Computed values

With DFT (PBEsol), we obtain for PtNiFeV [P4/mmm, #123] (2 + 2 superlattice) (remark: doubtful) a total magnetic moment per atom of 0.2 μB/atom.